{"compound": "ErZrC₄", "space_group": "Pmmm", "method": "PET-OMat-S (machine-learned potential)", "bulk elastic modulus [GPa]": 158}
{"compound": "Lu3TaO7", "space_group": "Cmmm", "method": "SevenNet-l3i5 (machine-learned potential)", "bulk elastic modulus [GPa]": 167}
{"compound": "KWN₂F", "space_group": "P4/mmm", "method": "PET-MAD-S 1.6 (machine-learned potential)", "bulk elastic modulus [GPa]": 157}
{"compound": "Ag₅CuBi₂", "space_group": "Pm", "method": "PET-MAD-S 1.6 (machine-learned potential)", "bulk elastic modulus [GPa]": 72}